Simulation summary

* Cmcm ZrTe5(010) on F-43m AlAs(111)A: r2SCAN+rVV10 with HSE06 band edges (remark: this method failed a lab check: a barrier's change between two metals on one substrate) n-type barrier height 0.835 eV, p-type barrier height 1.14 eV
* P63/mmc C(0001) on C2/m Zn2V2O7(110): r2SCAN+rVV10 with HSE06 band edges (remark: this method failed a lab check: a barrier's change between two metals on one substrate) n-type barrier height 0.438 eV, p-type barrier height 3.01 eV
* cubic BAs(110) covered by hexagonal Ru(10-11): r2SCAN+rVV10 with HSE06 band edges (remark: this method failed a lab check: a barrier's change between two metals on one substrate) n-type barrier height 1.24 eV, p-type barrier height 0.511 eV
* a-Si<sub>0.8</sub>Ba<sub>0.2</sub>O<sub>1.8</sub> deposited on GaN: r2SCAN with hybrid band edges (remark: a learned potential made the glass; this method failed a lab check: barrier for electrons) electron tunneling barrier 3.07 eV
* tetragonal BiOI(001) covered by cubic CoAl(100): r2SCAN+rVV10 with HSE06 band edges (remark: this method failed a lab check: a barrier's change between two metals on one substrate) n-type barrier height -0.442 eV, p-type barrier height 2.45 eV
* monolayer WSi2N4 on Pt(111): r2SCAN+rVV10 with HSE06 band edges (remark: this method failed a lab check: a barrier's change between two contacts, against spectra) n-type barrier height 2.01 eV, p-type barrier height 0.681 eV
* cubic TiPtGe(110) covered by A15 W(110): r2SCAN+rVV10 with HSE06 band edges (remark: this method failed a lab check: a barrier's change between two metals on one substrate) n-type barrier height 0.908 eV, p-type barrier height 0.597 eV
* single-layer SnS<sub>2</sub>/Mo(110): r2SCAN+rVV10 with HSE06 band edges (remark: the sheet didn't stay whole; this method failed a lab check: a barrier's change between two contacts, against spectra) n-type barrier height 0.934 eV, p-type barrier height 1.53 eV